crystal  space group  theory  remark  highest optical phonon frequency at Γ [cm⁻¹]
ZrRuAl  Cmcm  GGA-PBEsol  without LO-TO splitting  422
Hf2 Mo1 Si2  P4/mbm, no. 127  MACE-MPA-0 (machine-learned potential)  without LO-TO splitting  441
As1 Bi1 Te3  P21/m, no. 11  SevenNet-l3i5 (machine-learned potential)  without LO-TO splitting  168
Pt1 Ru1 Ta2  C2/m, no. 12  PET-OMat-S (machine-learned potential)  without LO-TO splitting  198
Ni2 Ti3  P4/mmm, no. 123  PET-OMat-S (machine-learned potential)  without LO-TO splitting  287
In1 Sn3  I4/mmm, no. 139  GGA-PBEsol  without LO-TO splitting  110
Pd4Au5  Immm  EAM (force field)  without LO-TO splitting  157
Cu1 Hf1 Pd2  I4/mmm, no. 139  SevenNet-0 (machine-learned potential)  without LO-TO splitting  161
Au1 Cu1 Pt1 Ti1  I-4m2, no. 119  PET-MAD-S 1.6 (machine-learned potential)  without LO-TO splitting  226
CoAl6Ge2  P-62m  GGA-PBEsol  without LO-TO splitting  342
Al1 Mo1 Ta1 Ti1  P4mm, no. 99  PET-MAD-S 1.6 (machine-learned potential)  without LO-TO splitting  311
Sb1 Sc5 Se4  Immm, no. 71  GGA-PBEsol  without LO-TO splitting  299